DFT results

With BEEF-vdW, we obtain for AgInSn [#10] an atomic volume of 25.0 Å^3/atom.

With MACE-MPA-0 (machine-learned potential), we obtain for KNaNb2O6 [#160] an atomic volume of 13.4 Å^3/atom.